Simulation summary

NiCo₂ (space group Pnma) was studied in r²SCAN + SOC, where its magnetocrystalline anisotropy coefficient equals 0.42 MJ/m³, its E_MAE equals 0.028 meV per magnetic atom, its magnetocrystalline anisotropy field μ₀H_A equals 0.65 T, its hardness parameter κ equals 0.45 and its upper limit of the energy product equals 490 kJ/m³. Within r²SCAN + SOC, Rh₄MnTi₅ (space group P4/mmm) is found to have a magnetocrystalline anisotropy coefficient of -0.022 MJ/m³ and an E_MAE of -0.020 meV per magnetic atom. Within r²SCAN + SOC, Ga₃CoMg₂ (space group P6₃/mmc) is found to have a magnetocrystalline anisotropy coefficient of 0.65 MJ/m³ and an E_MAE of 0.38 meV per magnetic atom. Mn4Co3Pt (space group Pmmm) was studied in r²SCAN + SOC, where its magnetocrystalline anisotropy coefficient equals 0.057 MJ/m³ and its E_MAE equals 0.0050 meV per magnetic atom. IrMnGe₂ (space group Pmmn) was studied in r²SCAN + SOC, where its magnetocrystalline anisotropy coefficient equals 8.68 MJ/m³, its E_MAE equals 3.2 meV per magnetic atom, its magnetocrystalline anisotropy field μ₀H_A equals 35 T, its hardness parameter κ equals 5.22 and its upper limit of the energy product equals 79 kJ/m³. Within r²SCAN + SOC, Pt₂NiMg (space group I4/mmm) is found to have a magnetocrystalline anisotropy coefficient of -5.93 MJ/m³ and an E_MAE of -2.1 meV per magnetic atom. CrNaRb₂H₆ (space group Fm3̄m) was studied in r²SCAN + SOC, where its magnetocrystalline anisotropy coefficient equals -0.0093 MJ/m³ and its E_MAE equals -0.0085 meV per magnetic atom. Ti5CrCo6 (space group Cmmm) was studied in r²SCAN + SOC, where its magnetocrystalline anisotropy coefficient equals 0.015 MJ/m³, its E_MAE equals 0.0021 meV per magnetic atom, its magnetocrystalline anisotropy field μ₀H_A equals 0.064 T, its hardness parameter κ equals 0.24 and its upper limit of the energy product equals 26 kJ/m³. Within r²SCAN + SOC, Co₂LaAsN (space group Cmcm) is found to have a magnetocrystalline anisotropy coefficient of 0.27 MJ/m³ and an E_MAE of 0.061 meV per magnetic atom. CuPt₂Cr (space group I4/mmm) was studied in r²SCAN + SOC, where its magnetocrystalline anisotropy coefficient equals 3.96 MJ/m³ and its E_MAE equals 1.4 meV per magnetic atom. Within r²SCAN + SOC, ZrVSn (space group P4/nmm) is found to have a magnetocrystalline anisotropy coefficient of 0.27 MJ/m³. Within r²SCAN + SOC, RuCo₂Mo (space group P4/mmm) is found to have a magnetocrystalline anisotropy coefficient of 0.34 MJ/m³ and an E_MAE of 0.053 meV per magnetic atom. Fe6ZnGe6 (space group P6/mmm) was studied in r²SCAN + SOC, where its magnetocrystalline anisotropy coefficient equals -0.63 MJ/m³ and its E_MAE equals -0.12 meV per magnetic atom. Within r²SCAN + SOC, RhMnP (space group Pnma) is found to have a magnetocrystalline anisotropy coefficient of 0.36 MJ/m³, an E_MAE of 0.089 meV per magnetic atom, a magnetocrystalline anisotropy field μ₀H_A of 0.93 T, a hardness parameter κ of 0.69 and an upper limit of the energy product of 185 kJ/m³. Zr2CoIr (space group Amm2) was studied in r²SCAN + SOC, where its magnetocrystalline anisotropy coefficient equals 1.56 MJ/m³ and its E_MAE equals 0.68 meV per magnetic atom. Within r²SCAN + SOC, CoFe₄Ge₂ (space group R3̄m) is found to have a magnetocrystalline anisotropy coefficient of -0.18 MJ/m³ and an E_MAE of -0.019 meV per magnetic atom. RhCo₂FeN (space group P4/mmm) was studied in r²SCAN + SOC, where its magnetocrystalline anisotropy coefficient equals 0.84 MJ/m³, its E_MAE equals 0.095 meV per magnetic atom, its magnetocrystalline anisotropy field μ₀H_A equals 1.3 T, its hardness parameter κ equals 0.64 and its upper limit of the energy product equals 512 kJ/m³. Within r²SCAN + SOC, Fe2Pd2Pt (space group Immm) is found to have a magnetocrystalline anisotropy coefficient of 1.23 MJ/m³, an E_MAE of 0.27 meV per magnetic atom, a magnetocrystalline anisotropy field μ₀H_A of 2.5 T, a hardness parameter κ of 1.00 and an upper limit of the energy product of 306 kJ/m³. Measurements on Co0.5Ni0.5 (alloy, Fm-3m) find a magnetic anisotropy constant of -0.0108 MJ/m³ (293 K, K1; composition in %). Within r²SCAN + SOC, NiCo (space group Pnma) is found to have a magnetocrystalline anisotropy coefficient of 0.19 MJ/m³, an E_MAE of 0.013 meV per magnetic atom, a magnetocrystalline anisotropy field μ₀H_A of 0.35 T, a hardness parameter κ of 0.35 and an upper limit of the energy product of 293 kJ/m³. Within r²SCAN + SOC, Sc2Ni9Zn (space group P4/mmm) is found to have a magnetocrystalline anisotropy coefficient of 0.16 MJ/m³, an E_MAE of 0.016 meV per magnetic atom, a magnetocrystalline anisotropy field μ₀H_A of 1.9 T, a hardness parameter κ of 2.06 and an upper limit of the energy product of 10 kJ/m³. Within r²SCAN + SOC, CoPdPtAu (space group P4mm) is found to have a magnetocrystalline anisotropy coefficient of 0.63 MJ/m³ and an E_MAE of 0.24 meV per magnetic atom. GaZn₃Ti₁₂ (space group P4/mmm) was studied in r²SCAN + SOC, where its magnetocrystalline anisotropy coefficient equals 0.0002 MJ/m³ and its E_MAE equals 0.00 meV per magnetic atom. Within r²SCAN + SOC, Rh₄Ni₄Co (space group I4/mmm) is found to have a magnetocrystalline anisotropy coefficient of -0.44 MJ/m³ and an E_MAE of -0.060 meV per magnetic atom. ZrTiFe2 (space group P4/mmm) was studied in r²SCAN + SOC, where its magnetocrystalline anisotropy coefficient equals 0.41 MJ/m³, its E_MAE equals 0.078 meV per magnetic atom, its magnetocrystalline anisotropy field μ₀H_A equals 3.7 T, its hardness parameter κ equals 2.54 and its upper limit of the energy product equals 16 kJ/m³. Within r²SCAN + SOC, Rh₅CrTi₂ (space group Pbam) is found to have a magnetocrystalline anisotropy coefficient of 0.098 MJ/m³, an E_MAE of 0.069 meV per magnetic atom and a magnetocrystalline anisotropy field μ₀H_A of 0.86 T. Within r²SCAN + SOC, PdNiCo (space group C2/m) is found to have a magnetocrystalline anisotropy coefficient of 1.06 MJ/m³, an E_MAE of 0.12 meV per magnetic atom, a magnetocrystalline anisotropy field μ₀H_A of 2.8 T, a hardness parameter κ of 1.19 and an upper limit of the energy product of 186 kJ/m³. IrFeHfSc (space group F4̄3m) was studied in r²SCAN + SOC, where its magnetocrystalline anisotropy coefficient equals -8.11 MJ/m³ and its E_MAE equals -3.3 meV per magnetic atom. Within r²SCAN + SOC, Ir₄Rh₂RuCo (space group P2/m) is found to have a magnetocrystalline anisotropy coefficient of 1.28 MJ/m³ and an E_MAE of 0.87 meV per magnetic atom. PtNi (space group P4/nmm) was studied in r²SCAN + SOC, where its magnetocrystalline anisotropy coefficient equals 3.18 MJ/m³, its E_MAE equals 0.52 meV per magnetic atom, its magnetocrystalline anisotropy field μ₀H_A equals 17 T, its hardness parameter κ equals 4.32 and its upper limit of the energy product equals 43 kJ/m³. Pd₇Mn (space group Cmmm) was studied in r²SCAN + SOC, where its magnetocrystalline anisotropy coefficient equals 0.14 MJ/m³, its E_MAE equals 0.11 meV per magnetic atom, its magnetocrystalline anisotropy field μ₀H_A equals 0.55 T, its hardness parameter κ equals 0.65 and its upper limit of the energy product equals 83 kJ/m³. Within r²SCAN + SOC, CuCoYGe₂ (space group I4̄m2) is found to have a magnetocrystalline anisotropy coefficient of 0.10 MJ/m³, an E_MAE of 0.053 meV per magnetic atom, a magnetocrystalline anisotropy field μ₀H_A of 1.1 T, a hardness parameter κ of 1.59 and an upper limit of the energy product of 10 kJ/m³. RhCo₂Sc₄ (space group R3̄m) was studied in r²SCAN + SOC, where its magnetocrystalline anisotropy coefficient equals 0.091 MJ/m³ and its E_MAE equals 0.035 meV per magnetic atom.